crystal & case & functional & remark & result \\
\hline
amorphous indium gallium zinc oxide with an atomic ratio of In:Ga:Zn = 2:3:1 & O atom (bonded to 2 In and 1 Ga; 2.91 Å from the defect) at an O vacancy with one H 4.2 Å away (charge -1; as H on metal; the missing O was bonded to 2 In and 2 Ga; the metals nearest to the vacant site are In at 1.6 Å, Zn at 1.8 Å, Ga at 1.9 Å, Ga at 3.1 Å and Ga at 3.6 Å) & DFT (r2SCAN) & such values missed their lab check; a learned potential made the glass; it may ionize in a larger cell; metals trap two of the electrons, and in HSE06 such forms are almost never as stable as charge +1 & C_Q (e²qQ/h) of ¹⁷O 5.08 MHz; asymmetry η$_Q$ of the quadrupole coupling tensor 0.55 \\
amorphous indium gallium zinc oxide with an atomic ratio of In:Ga:Zn = 3:2:1 & O atom (bonded to 3 In and 1 Ga; 2.74 Å from the defect) at an O vacancy (charge 0; the missing O was bonded to 2 In and 1 Ga; nearest metals In at 1.7 Å, In at 1.9 Å, Ga at 2.6 Å, Ga at 3.1 Å and Ga at 3.4 Å) & HSE06 on r2SCAN geometries & such values missed their lab check; a learned potential made the glass & C_Q (e²qQ/h) of ¹⁷O -1.37 MHz \\
amorphous In-Ga oxide (In:Ga = 1:5) & O atom (bonded to 2 In and 1 Ga; 2.56 Å from the defect) at interstitial H (charge +1; as a hydroxyl; nearest metals Ga at 2.3 Å, In at 2.6 Å, Ga at 2.7 Å, In at 2.9 Å and In at 2.9 Å) & LAK on r2SCAN geometries & such values missed their lab check; a learned potential made the glass & C_Q (e²qQ/h) of ¹⁷O 5.08 MHz \\
amorphous gallium-zinc oxide (1:1 Ga:Zn) & O atom (bonded to 2 Ga and 2 Zn; 3.05 Å from the defect) at an O vacancy holding two H (charge +2; as one H on metal and a hydroxyl; the missing O was bonded to 2 Ga and 1 Zn; nearest metals Ga at 1.9 Å, Ga at 1.9 Å, Ga at 3.5 Å, Zn at 3.8 Å and Ga at 3.8 Å) & DFT (r2SCAN) & such values missed their lab check; a learned potential made the glass; includes a lasting rearrangement of the glass; the sign means little, as η is near 1 & C_Q (e²qQ/h) of ¹⁷O 2.78 MHz; asymmetry η$_Q$ of the quadrupole coupling tensor 0.93 \\
amorphous indium gallium zinc oxide with an atomic ratio of In:Ga:Zn = 5:1:6 & O atom (bonded to 2 In and 1 Zn; 3.43 Å from the defect) at an O vacancy (charge +2; the missing O was bonded to 4 Zn; nearest metals Zn at 2.5 Å, Zn at 2.6 Å, Zn at 2.6 Å, Zn at 2.9 Å and Zn at 3.0 Å) & LAK on r2SCAN geometries & such values missed their lab check; a learned potential made the glass & C_Q (e²qQ/h) of ¹⁷O 4.14 MHz \\
amorphous In-Ga-Zn oxide (In:Ga:Zn = 1:4:1) & O atom (bonded to 1 In and 3 Ga; 3.71 Å from the defect) at interstitial H (charge +1; as a hydroxyl; nearest metals Ga at 2.3 Å, Zn at 2.3 Å, Ga at 2.4 Å, Ga at 2.5 Å and In at 2.8 Å) & LAK on r2SCAN geometries & such values missed their lab check; a learned potential made the glass & C_Q (e²qQ/h) of ¹⁷O 1.43 MHz \\
amorphous indium gallium zinc oxide with an atomic ratio of In:Ga:Zn = 1:3:2 & O atom (bonded to 1 In, 2 Ga and 1 Zn at 1.98 to 2.23 Å), defect-free quenched configuration #8 & DFT (r2SCAN) & such values missed their lab check; a learned potential made the glass & C_Q (e²qQ/h) of ¹⁷O 2.29 MHz; asymmetry η$_Q$ of the quadrupole coupling tensor 0.50 \\
amorphous indium-gallium oxide (2:1 In:Ga) & O atom (bonded to 2 In and 1 Ga at 1.79 to 2.43 Å), defect-free quenched configuration #3 & HSE06 on r2SCAN geometries & such values missed their lab check; a learned potential made the glass & C_Q (e²qQ/h) of ¹⁷O 5.62 MHz \\